SevenNet-0 (machine-learned potential) gives monoclinic ordered AgBa0.5Sr0.25Ca0.25Bi (C2/m) a bulk modulus K of 33 GPa.